orthorhombic Al₆Pt₅Lu₃ (Immm, orthorhombic); r2SCAN; average volume per atom: 17.1 Å³ per atom
orthorhombic GaY₂Ge₂ (Immm, orthorhombic); r2SCAN; average volume per atom: 21.5 Å³ per atom
orthorhombic Re₂Sc₅C₇ (Cmmm, orthorhombic); r2SCAN; average volume per atom: 12.2 Å³ per atom
GdSc4N5 (C2/m); r2SCAN; average volume per atom: 12.2 Å³ per atom
chromium germanium carbide MAX phase (P6₃/mmc, hexagonal); PBE; average volume per atom: 11.3 Å³ per atom
triclinic O₂H₄SeBr₂ (P1, triclinic); r2SCAN+D4; average volume per atom: 17.6 Å³ per atom
orthorhombic CuY₂NaS₄ (Cmcm, orthorhombic); r2SCAN; average volume per atom: 21.6 Å³ per atom
monoclinic Ag₂Na₄S₃ (C2, monoclinic); r2SCAN; average volume per atom: 23.1 Å³ per atom
CuSi4P3 (Pc); r2SCAN; average volume per atom: 18.4 Å³ per atom
monoclinic PtCu₂Cl₆ (C2/m, monoclinic); r2SCAN+rVV10; average volume per atom: 22.5 Å³ per atom
orthorhombic Nb₂B₃ (Cmcm, orthorhombic); r2SCAN; average volume per atom: 10.1 Å³ per atom
orthorhombic TlAsTeO₆ (Imma, orthorhombic); r2SCAN; average volume per atom: 13.1 Å³ per atom